Simulation summary

When BaGa₄Se₇ (space group Pc) is calculated with r²SCAN+rVV10, the elastic constant (C44) is 7.9 GPa, the elastic constant (C55) is 21.5 GPa, the elastic constant (C66) is 18.8 GPa, the elastic constant (C15) is 0.0 GPa, the elastic constant (C25) is 0.5 GPa and the elastic constant (C35) is -0.1 GPa.
When Sc₃Ni₄Si₄ (space group Immm) is calculated with r2SCAN, the elastic constant (C44) is 92.7 GPa, the elastic constant (C55) is 99.5 GPa and the elastic constant (C66) is 111 GPa.
We ran r²SCAN+U on BaBiCoO4 (space group P-1) and found that its elastic constant (C24) is -3.5 GPa, its elastic constant (C25) is -6.7 GPa, its elastic constant (C26) is -3.6 GPa, its elastic constant (C34) is -8.7 GPa, its elastic constant (C35) is -5.7 GPa and its elastic constant (C36) is 4.3 GPa.
We ran r2SCAN on YHfF₇ (space group P2₁) and found that its elastic constant (C11) is 98.6 GPa, its elastic constant (C12) is 57.8 GPa, its elastic constant (C13) is 25.5 GPa, its elastic constant (C22) is 71.2 GPa, its elastic constant (C23) is 17.9 GPa and its elastic constant (C33) is 138 GPa.
When CuCoGeS4 (space group Imma) is calculated with r2SCAN, the elastic constant (C11) is 197 GPa, the elastic constant (C12) is 48.0 GPa, the elastic constant (C13) is 74.6 GPa, the elastic constant (C22) is 194 GPa, the elastic constant (C23) is 76.2 GPa and the elastic constant (C33) is 171 GPa.
When Zr₄Au₃ (space group I4/mmm) is calculated with r2SCAN, the elastic constant (C11) is 195 GPa, the elastic constant (C12) is 105 GPa, the elastic constant (C13) is 107 GPa, the elastic constant (C33) is 158 GPa, the elastic constant (C44) is 70.6 GPa and the elastic constant (C66) is 62.6 GPa.
We ran r²SCAN+rVV10 on ZnGaAlTe₄ (space group I4̄) and found that its elastic constant (C11) is 55.2 GPa, its elastic constant (C12) is 25.4 GPa, its elastic constant (C13) is 28.9 GPa, its elastic constant (C33) is 58.5 GPa, its elastic constant (C44) is 31.4 GPa and its elastic constant (C66) is 29.8 GPa.
We ran r2SCAN on Zr₄PtAg (space group P4/mmm) and found that its elastic constant (C11) is 201 GPa, its elastic constant (C12) is 80.0 GPa, its elastic constant (C13) is 105 GPa, its elastic constant (C33) is 146 GPa, its elastic constant (C44) is 70.0 GPa and its elastic constant (C66) is 44.5 GPa.